DFT results

## monoclinic ZrO₂, Cr substitutional on Zr, charge +1, spin 1/2, about C1 symmetry, nucleus: O with 1 Cr at 2.04 Å and 3 Zr at 2.19 to 2.34 Å, 2.04 Å from the atom with the most spin
PBEsol on HSE06 geometries results
isotropic ¹⁷O hyperfine coupling a: 0.45 MHz
axial ¹⁷O hyperfine coupling b (A∥ = a + 2b): 3.03 MHz
quadrupole coupling eQVzz/h of ¹⁷O: -2.54 MHz
net spin on the atom (in its Voronoi cell): 0.009 electrons

## α-Al₂O₃, complex formed by a Ca substitutional on Al and a Cl substitutional on O, charge +2, spin 1, about C1 symmetry, nucleus: O with 4 Al at 1.87 to 2.24 Å and 1 O at 2.11 Å, with the most spin
r²SCAN on HSE06 geometries results
remark: in a test radical the isotropic part was over 25% off the all-electron value
isotropic ¹⁷O hyperfine coupling a: -42.7 MHz
axial ¹⁷O hyperfine coupling b (A∥ = a + 2b): -42.4 MHz

## monoclinic HfO₂, complex formed by a C substitutional on O and a S substitutional on O, charge +1, spin 1/2, on the O site with 3 Hf at a mean 2.08 Å and the O site with 3 Hf at a mean 2.08 Å, about C1 symmetry, nucleus: O with 3 Hf at 2.04 to 2.14 Å, 2.77 Å from the atom with the most spin
PBEsol on HSE06 geometries results
isotropic ¹⁷O hyperfine coupling a: -7.67 MHz
axial ¹⁷O hyperfine coupling b (A∥ = a + 2b): -3.29 MHz
quadrupole coupling eQVzz/h of ¹⁷O: 0.63 MHz
net spin on the atom (in its Voronoi cell): 0.024 electrons

## quartz (SiO₂) [P3₂21], complex formed by a Ge substitutional on Si and K in an interstitial position, charge 0, spin 1/2, about C1 symmetry, nucleus: O with 1 Si at 1.59 Å, 1 Ge at 1.90 Å and 1 K at 2.56 Å, 1.9 Å from the atom with the most spin
HSE06 results
remark: this charge is never the stable one
isotropic ¹⁷O hyperfine coupling a: -150 MHz
axial ¹⁷O hyperfine coupling b (A∥ = a + 2b): -25.9 MHz
quadrupole coupling eQVzz/h of ¹⁷O: -4.37 MHz
field-gradient asymmetry η: 0.85
net spin on the atom (in its Voronoi cell): 0.166 electrons
net s spin on the atom (in its PAW sphere): 0.017 electrons

## hafnon (HfSiO₄), complex formed by a F substitutional on O and H in an interstitial position, charge -1, spin 1/2, about C1 symmetry, nucleus: O with 1 Si at 1.65 Å and 2 Hf at 2.16 to 2.22 Å, 4.43 Å from the atom with the most spin
DD-PBE0 on HSE06 geometries results
remark: this charge is never the stable one
isotropic ¹⁷O hyperfine coupling a: -9.02 MHz
axial ¹⁷O hyperfine coupling b (A∥ = a + 2b): -0.38 MHz
net spin on the atom (in its Voronoi cell): 0.002 electrons

## HfZrO4 [Pc], S on O's site, polar orthorhombic phase, Hf and Zr in alternate (001) planes, charge +3, spin 1/2, on the O site with 2 Hf and 1 Zr at a mean 2.11 Å, about C1 symmetry, nucleus: O with 1 S at 1.64 Å, 2 Hf at 2.22 to 2.31 Å and 1 Zr at 2.53 Å, 1.64 Å from the atom with the most spin
HSE06 results
remark: this charge is never the stable one
isotropic ¹⁷O hyperfine coupling a: -8.32 MHz
axial ¹⁷O hyperfine coupling b (A∥ = a + 2b): -9.87 MHz
quadrupole coupling eQVzz/h of ¹⁷O: -9.87 MHz
field-gradient asymmetry η: 0.37
net spin on the atom (in its Voronoi cell): 0.047 electrons
net s spin on the atom (in its PAW sphere): 0.001 electrons

## MgO [Fm-3m], complex formed by a B substitutional on Mg and a Mg-site vacancy, charge 0, spin 1/2, about Cs symmetry, nucleus: O with 6 Mg at 2.08 to 2.14 Å, 2.95 Å from the atom with the most spin, mean of 2 alike
r²SCAN on HSE06 geometries results
remark: HSE06, which gave the structure, may spread the hole too far; in a test radical the isotropic part was over 25% off the all-electron value
isotropic ¹⁷O hyperfine coupling a: -4.98 MHz
axial ¹⁷O hyperfine coupling b (A∥ = a + 2b): -6.90 MHz